Calculations on PtZn2Cu4 (space group R3m) (on the lattice of NiZn2Cu4) with r2SCAN yield a mean distance to the nearest neighbour of 2.501 Å and a mean distance from the Pt site to its 12 nearest neighbours of 2.617 Å.

Calculations on Pd8STe (space group P-4, #81) ([110]–[001] shear strain: +4.5%) with r2SCAN yield a mean distance to the nearest neighbour of 2.427 Å, a shortest distance from Pd to its first shell of neighbours of 2.368 Å and a longest distance from Pd to its first shell of neighbours of 2.572 Å.

With r2SCAN, we obtain for Cd2Te7Zn5 (space group R3m, #160) (+1% biaxial strain in (0001), no Poisson relaxation) a mean distance to the nearest neighbour of 2.682 Å, a shortest distance from Te to its first shell of neighbours of 2.652 Å and a longest distance from Te to its first shell of neighbours of 2.835 Å.

With HSE06, we obtain for Br6Ca2LiNa (space group R3, #146) (same cell size and shape as NaLiCa2Cl6) a mean distance to the nearest neighbour of 2.647 Å and a mean distance from the Br site to its 4 nearest neighbours of 2.751 Å.

With PBEsol, we obtain for Ga3GdPd2 (space group P6/mmm, #191) (same cell size and shape as GdPd2Al3) a mean distance to the nearest neighbour of 2.685 Å and a mean distance from the Ga site to its 8 nearest neighbours of 2.641 Å.

Calculations on Ca4O10Ti3 (space group I4/mmm, #139) (same cell size and shape as Ca4Zr3O10) with HSE06 yield a mean distance to the nearest neighbour of 2.132 Å and a mean distance from the Ti site to its 6 nearest neighbours of 2.025 Å.

Calculations on GaN8ScY6 (space group P2/m, #10) (+3% biaxial strain in (001), no Poisson relaxation) with r2SCAN yield a mean distance to the nearest neighbour of 2.401 Å, a shortest distance from Sc to its first shell of neighbours of 2.342 Å and a longest distance from Sc to its first shell of neighbours of 2.417 Å.

With r²SCAN+D3(BJ), we obtain for Ag2SnCl6 (space group R-3) (-3% biaxial strain in the (0001) plane, other dimensions held) a mean distance to the nearest neighbour of 2.470 Å and a shortest distance from Cl to its first shell of neighbours of 2.442 Å.

Calculations on PtS4Sn (space group I4_1md, #109) (same cell size and shape as TiPtS4) with r2SCAN yield a mean distance to the nearest neighbour of 2.341 Å and a mean distance from the Sn site to its 6 nearest neighbours of 2.442 Å.

With r²SCAN+D3(BJ), we obtain for ZrPtS4 (space group P2/m) (+2% biaxial strain in the (100) plane, other dimensions held) a mean distance to the nearest neighbour of 2.457 Å, a shortest distance from Zr to its first shell of neighbours of 2.572 Å and a longest distance from Zr to its first shell of neighbours of 2.574 Å.

Calculations on TiO2 (space group P42/mnm) (on the lattice of SnO2) with r2SCAN yield a mean distance to the nearest neighbour of 2.055 Å and a mean distance from the Ti site to its 6 nearest neighbours of 2.065 Å.

With PBEsol, we obtain for Cu5Ni4 (space group I4/mmm, #139) (same cell size and shape as Mo5Ni4) a mean distance to the nearest neighbour of 2.598 Å and a mean distance from the Cu site to its 12 nearest neighbours of 2.655 Å.

With r2SCAN, we obtain for IrRhTa6 (space group Pm-3, #200) (same cell size and shape as Mo6IrRh) a mean distance to the nearest neighbour of 2.553 Å and a mean distance from the Ta site to its 14 nearest neighbours of 2.883 Å.

Calculations on MnFe11Co4Pd2Ni2 (space group I4mm) (on the lattice of MnFe11Pt4Pd2Ni2) with PBEsol yield a mean distance to the nearest neighbour of 2.522 Å and a mean distance from the Co site to its 12 nearest neighbours of 2.551 Å.

With r2SCAN, we obtain for MgO3Sn2 (space group Pmn2_1, #31) (+2% biaxial strain in (001), no Poisson relaxation) a mean distance to the nearest neighbour of 1.998 Å, a shortest distance from Mg to its first shell of neighbours of 1.917 Å and a longest distance from Mg to its first shell of neighbours of 1.927 Å.

Calculations on Cr8Ta (space group I4/mmm, #139) ([100]–[001] shear strain: +2.25%) with r2SCAN yield a mean distance to the nearest neighbour of 2.397 Å, a shortest distance from Ta to its first shell of neighbours of 2.560 Å and a longest distance from Ta to its first shell of neighbours of 2.931 Å.

With PBEsol, we obtain for Ag2BaS2SeTeV (space group P1, #1) (same cell size and shape as BaAg2HfTeS2Se) a mean distance to the nearest neighbour of 2.506 Å and a mean distance from the V site to its 4 nearest neighbours of 2.350 Å.

With r2SCAN, we obtain for La4O12Ti3 (space group R-3, #148) ([11-20]–[1-100] shear strain: +5.4%) a mean distance to the nearest neighbour of 2.017 Å, a shortest distance from La to its first shell of neighbours of 2.400 Å and a longest distance from La to its first shell of neighbours of 2.871 Å.

With PBEsol, we obtain for Cu7Pt3 (space group Amm2, #38) (same cell size and shape as Pt3Au7) (remark: doubtful: a control may not isolate what it is meant to, or may not be quite as described) a mean distance to the nearest neighbour of 2.565 Å and a mean distance from the Cu site to its 12 nearest neighbours of 2.910 Å.

Calculations on HfIn2Zn12Zr (space group I4/mmm, #139) (same cell size and shape as HfZrPd12In2) with r2SCAN yield a mean distance to the nearest neighbour of 2.804 Å and a mean distance from the Zn site to its 12 nearest neighbours of 2.825 Å.

Calculations on Cu6GeNi (space group P-6m2, #187) (same cell size and shape as PdCu6Ge) with r2SCAN yield a mean distance to the nearest neighbour of 2.572 Å and a mean distance from the Ni site to its 12 nearest neighbours of 2.593 Å.

With HSE06, we obtain for F6MgZr (space group P4/mmm, #123) (+2.4% biaxial strain in (001), no Poisson relaxation) a mean distance to the nearest neighbour of 2.018 Å, a shortest distance from Mg to its first shell of neighbours of 2.082 Å and a longest distance from Mg to its first shell of neighbours of 2.152 Å.

With r2SCAN, we obtain for ZrTiNi2Ge2 (space group Pmn21) (on the lattice of HfZrNi2Ge2) a mean distance to the nearest neighbour of 2.514 Å and a mean distance from the Ti site to its 16 nearest neighbours of 3.036 Å.

Calculations on PdPtB (space group P2/m) (+2.25% biaxial strain in the (001) plane, other dimensions held) with r2SCAN yield a mean distance to the nearest neighbour of 2.146 Å, a shortest distance from B to its first shell of neighbours of 2.131 Å and a longest distance from B to its first shell of neighbours of 2.222 Å.

Calculations on AuPd2AgSn2 (space group P3m1) (on the lattice of AuPd2NiSn2) with r2SCAN yield a mean distance to the nearest neighbour of 2.716 Å and a mean distance from the Ag site to its 11 nearest neighbours of 2.882 Å.

With r2SCAN, we obtain for CaCu2GaY (space group Imm2, #44) (same cell size and shape as CaYIr2Ga) a mean distance to the nearest neighbour of 2.719 Å and a mean distance from the Cu site to its 10 nearest neighbours of 2.883 Å.

With PBEsol, we obtain for Gd2MoO2 (space group I4/mmm, #139) (same cell size and shape as Gd2BiO2) a mean distance to the nearest neighbour of 2.510 Å and a mean distance from the Mo site to its 20 nearest neighbours of 3.737 Å.

With r2SCAN, we obtain for V3Si5C8 (space group P3m1) (on the lattice of Nb3Si5C8) a mean distance to the nearest neighbour of 1.953 Å and a mean distance from the V site to its 4 nearest neighbours of 2.026 Å.

With PBEsol, we obtain for RbLuO2 (space group R-3m) (on the lattice of RbScO2) a mean distance to the nearest neighbour of 2.338 Å and a mean distance from the Lu site to its 6 nearest neighbours of 2.201 Å.

With r2SCAN, we obtain for As2LaLi3 (space group P-3m1, #164) (remark: doubtful) a mean distance to the nearest neighbour of 2.707 Å.

With r2SCAN, we obtain for InGaAl10N10As2 (space group P1) (+3% uniaxial strain along [100], other dimensions held) a mean distance to the nearest neighbour of 1.953 Å, a shortest distance from In to its first shell of neighbours of 2.200 Å and a longest distance from In to its first shell of neighbours of 2.257 Å.

With PBEsol, we obtain for Al4Fe5Sn (space group P4/mmm, #123) (same cell size and shape as Fe5GaAl4) a mean distance to the nearest neighbour of 2.453 Å and a mean distance from the Sn site to its 8 nearest neighbours of 2.562 Å.